First-principles data

Si vacancy with N in place of C beside it near the interface of SiO2 on the polar faces of 4H-SiC, d = 3.2 Å into 4H-SiC, interface 1: SiO₂/Si-face 4H-SiC(0001) / HSE06 hybrid DFT (remark: one site in one model; this method missed its lab check) / isotropic C1̄3 hyperfine parameter of the atom with the largest spin population, charge -1: 55.7 MHz